Simulation summary

According to HSEsol, a sheet of Al2TeSe (remark: doubtful) has an electron affinity of 3.68 eV.
At the SCAN level, an atomically thin sheet of ordered Sb₂S₁.₅Se₁.₅ (+4% biaxial strain in its plane) (remark: doubtful) shows an electron affinity of 4.91 eV.
According to HSE12s, an atomically thin sheet of GeBi₂Se₄ (remark: doubtful) has an electron affinity of 4.79 eV.
According to rSCAN, an atomically thin sheet of Sn₂HfS₆ has an electron affinity of 5.64 eV.
According to LDA, an atomically thin sheet of Ge₂Bi₂Se₅ has an electron affinity of 5.13 eV.
At the PBEsol level, an atomically thin sheet of indium monotelluride shows an electron affinity of 3.81 eV.
At the HSE06 level, an atomically thin sheet of NbSe₂Cl₂ (-2% uniaxial strain in its plane, at right angles to a shortest lattice vector) shows an electron affinity of 3.72 eV.
According to r2SCAN, an atomically thin sheet of ordered PbS₀.₅Se₀.₅ (remark: doubtful) has an electron affinity of 2.70 eV.